Compound	Space group	Case	Theory	Remark	Average in-plane stress (tensile positive) [GPa]
Ge2SiN4	Pm	under biaxial strain of +2% in the (001) plane	DFT-PBEsol	-	7.206
MoWO6	P4mm	+2.4% biaxial strain in the (110) plane	WC	-	8.438
PrYAl4	F-43m	under biaxial strain of -2% in the (001) plane	DFT-PBE	-	-3.635
YbScSi2	Amm2	(100) biaxial strain, ε_∥ = +1.5%, ε_⊥ = 0	DFT-PBE	-	2.449
ZnO	P4/mmm	under biaxial strain of -1.2% in the (001) plane	DFT (LDA)	doubtful	-7.771
ScInGaAlO6	R3	under biaxial strain of +3% in the (0001) plane	DFT-PBEsol	-	11.18
Ni3Cu3Sn2	Pmm2	under biaxial strain of -0.5% in the (001) plane	DFT-PBE	doubtful	-0.913
NaPb3	P4/mmm	under biaxial strain of -2.25% in the (110) plane	r²SCAN+rVV10	-	-1.170
Hg2Sb2Te5	P-3m1	under biaxial strain of -2% in the (0001) plane	PBE+D3(BJ)	-	-1.096
ordered In1.5Ga0.5O3	R3	(11-20) biaxial strain, ε_∥ = +2.4%, ε_⊥ = 0	DFT-PBEsol	-	8.096
cubic CsPbBr3	-	(111) biaxial strain, ε_∥ = +2%, ε_⊥ = 0	AM05	-	0.747
R8 Ge	R-3	under biaxial strain of -2.25% in the (11-20) plane	Tersoff (force field)	doubtful	-0.960
BaCuPbO4	I4mm	(100) biaxial strain, ε_∥ = +2.25%, ε_⊥ = 0	DFT-PBEsol	doubtful	4.206
Nb3MoSe8	Pmm2	under biaxial strain of -3% in the (010) plane	rev-vdW-DF2	-	-5.635
In2GaAlO6	R3	+3% biaxial strain in the (11-20) plane, other dimensions held	DFT-PBEsol	-	11.23
IrCo2Cu2Al10	P4mm	+3% biaxial strain in the (001) plane, other dimensions held	DFT-PBEsol	doubtful	6.662
Au2Pb	Fd-3m	under biaxial strain of +2.4% in the (110) plane	SCAN	-	2.075
stannite Cu2CdSnSe4	-	under biaxial strain of +2% in the (001) plane	DFT-PBE	doubtful	1.084
Ag2InSn	P3m1	under biaxial strain of +0.8% in the (0001) plane	DFT-PBEsol	-	0.852
AgZn3	P-6m2	under biaxial strain of +3.6% in the (0001) plane	PBE+D4	-	4.508
Mg4SnGeSi2O12	P1	under biaxial strain of +1% in the (100) plane	rigid-ion Morse (force field)	doubtful: it relaxed to a cell whose proportions differ from the given one's by over 8%	0.910
Y3ScCu4	Im-3m	under biaxial strain of +3% in the (001) plane	DFT (LDA)	-	4.088
InGa3O6	Cm	+4.5% biaxial strain in the (010) plane, other dimensions held	DFT-PBE	-	11.72
ordered Hf0.6Zr0.4O2	I4/mmm	under biaxial strain of +3% in the (001) plane	DFT-PBEsol	-	17.39
CuBiSeCl2	Cmcm	under biaxial strain of +1.6% in the (001) plane	rev-vdW-DF2	doubtful	0.841
Sr4CuCoN4	C2/m	under biaxial strain of +1% in the (001) plane	DFT-PBEsol	doubtful	1.471
PdAuSn8	C222	under biaxial strain of +1% in the (001) plane	DFT-PBEsol	-	1.011
Zn3SSeTe	P3m1	+3% biaxial strain in the (11-20) plane, other dimensions held	DFT-PBE	-	3.417
ordered Sc0.8In0.2N	R-3m	under biaxial strain of +3% in the (0001) plane	DFT-PBEsol	-	12.74
Ba2SrTi3O9	P4mm	+3% biaxial strain in the (100) plane, other dimensions held	DFT-PBEsol	-	7.645
W3MoO12	P4mm	-0.8% biaxial strain in the (001) plane	DFT-PBE	-	-3.180
ZnCuRh4O8	F-43m	under biaxial strain of -2.4% in the (111) plane	DFT-PBE	doubtful	-5.176